Compound	Case	Theory	Remark	Result
interstitial fluorine in an m-HfO<sub>2</sub>(010) stack contacted on both sides by TiN(001) electrodes, with an O excess of 3.7 nm⁻²	inside the monoclinic HfO<sub>2</sub> film, 10.7 Å off the outer plane of electrode atoms at interface no. 1, 9.4×10¹³ defects per square centimeter	LAK	one site in one model	stable charge state for E<sub>F</sub> at the electrode Fermi level -1 e; defect-induced gain in Bader electrons of the electrode -0.46; charge state of the F atom by Bader charge partitioning -0.82 e
O vacancy in a stack of orthorhombic Hf<sub>0.5</sub>Zr<sub>0.5</sub>O<sub>2</sub> sandwiched between TiN(111) electrodes with an O excess of 5.6 nm⁻²	host: orthorhombic Hf<sub>0.5</sub>Zr<sub>0.5</sub>O<sub>2</sub>, site coordination: 2 Hf + 1 Zr, distance from electrode surface plane: 6.2 Å at interface 2, density: 6.3×10¹³ cm⁻²	DFT-HSE06	one site in one model; includes a false magnetism of the electrode	stable charge state for E<sub>F</sub> at the electrode Fermi level 0.00 e; defect-induced gain in Bader electrons of the electrode 0.00; shortest Zr-Hf distance across the vacancy 3.47 Å
La_Hf defect in a Mo(110)/monoclinic HfO<sub>2</sub>(010)/Mo(110) capacitor (O excess of 5.6 nm⁻²)	in m-HfO<sub>2</sub>, 5.3 Å from the outermost atomic plane of the electrode at interface 1, coordinated by 7 O, 9.4×10¹³ cm⁻²	DFT-HSE06	one site in one model	stable charge state for E<sub>F</sub> at the electrode Fermi level -1 e; defect-induced gain in Bader electrons of the electrode -0.41; d<sub>min</sub> of the La atom (bond to O) 2.24 Å; charge state of the La atom by Bader charge partitioning 2.18 e
F substituting for O in a stack of monoclinic HfO<sub>2</sub>(010) sandwiched between W(110) electrodes with 5.6 extra O atoms/nm²	in m-HfO<sub>2</sub>, 9.9 Å from the outermost atomic plane of the electrode at interface 1, coordinated by 3 Hf, 9.4×10¹³ cm⁻²	DFT-HSE06	one site in one model	stable charge state for E<sub>F</sub> at the electrode Fermi level 1 e; defect-induced gain in Bader electrons of the electrode 0.39; d<sub>min</sub> of the F atom (bond to Hf) 2.15 Å; charge state of the F atom by Bader charge partitioning -0.82 e